Simulation summary

We ran HISS on MnCoGe (P63/mmc, hexagonal) and found that its calculated energy gap is 0.00 eV.

When a two-dimensional (2D) nanosheet of NbMo3S8 (Cm, monoclinic) (2 monolayers) is calculated with HSE12s, the D(E) averaged from about 0.2 eV below to about 0.2 eV above E_F is 0.219 states/eV per atom.

When Mo_i⁰ in NbMo2ReS8 (Pmm2, orthorhombic) (relative to the pure elements, supercell of 24 atoms) is calculated with r2SCAN (remark: doubtful: it includes the strain energy of another functional's geometry), the E_form is 0.46 eV.

When Bi_Zn in Mg2ZnS2Se (Cmc21, orthorhombic) (1 out of 8) is calculated with HSE06, the calculated largest spacing between adjacent energy levels near the Fermi level is 1.589 eV, the calculated E_gap (HOMO-LUMO) is 1.145 eV, the total spin moment per cell is 1 μ_B and the highest spin moment of any atom is 0.318 μ_B.

When MnTiF6 (Fm-3m) is calculated with r2SCAN, the unit cell dimension a is 7.922 angstrom.

We ran PBEsol on a (111) slab of Sc2CrH6 (Fm-3m, cubic) (film 15.0 angstroms in thickness) and found that its electron affinity is 2.37 eV.

When a (111) slab of dicesium uranium hexabromide (Cs2UBr6) (Fm-3m, cubic) (film 12.7 angstroms in thickness) is calculated with PBEsol (remark: doubtful), the D(E) averaged from about 0.2 eV below to about 0.2 eV above E_F is 1.121 states/eV per atom and the spin polarization near the Fermi level is 100 %.

We ran PBEsol on a (11-20) slab of InAlSb2 (R3m, rhombohedral) (film 9.0 angstroms in thickness) and found that its IP is 4.77 eV.

We ran r2SCAN+SOC on a (110) slab of Ba3Ga2 (C2/c, monoclinic) (film 12.3 angstroms in thickness) (remark: doubtful: it includes the strain energy of another functional's geometry) and found that its γ_surf is 0.41 J/m^2.

When a (010) slab of SrAgVTe3 (P21/m, monoclinic) (film 8.4 angstroms in thickness) is calculated with HSE06 (remark: doubtful: it includes the strain energy of another functional's geometry), the γ_surf is 0.45 J/m^2.

We ran LDA on P_Se (site 1 of 3) in W2SSe3 (Pmm2, orthorhombic) (1 out of 12) and found that its calculated largest spacing between adjacent energy levels near the Fermi level is 0.487 eV and its calculated E_gap (HOMO-LUMO) is 0.000 eV.

We ran r2SCAN on the (110) surface of NbMoCr2C2 (P4mm) (8.6 Å film) and found that its electron work function is 4.56 eV.

We ran BLYP on a (100) slab of ZrTi3V2C6 (C2/m, monoclinic) (film 13.7 angstroms in thickness) (remark: doubtful: it includes the strain energy of another functional's geometry) and found that its γ_surf is 2.97 J/m^2.

We ran LDA on Te_Se (site 1 of 2) in a sheet of antimony(III) selenide (Sb2Se3) (1 out of 18) (remark: doubtful: the result may have an error that comes from the set-up or the analysis) and found that its electron affinity is 4.09 eV.

When Zn_In in LiInSi2O6 pyroxene (1 out of 4) is calculated with PBEsol, the calculated largest spacing between adjacent energy levels near the Fermi level is 3.856 eV and the calculated E_gap (HOMO-LUMO) is 0.000 eV.

We ran vdW-DF-cx on ScZr2Rh4Zn (R-3m, rhombohedral) (remark: doubtful: it includes the strain energy of another functional's geometry) and found that its heat of formation is -0.86 eV atom⁻¹.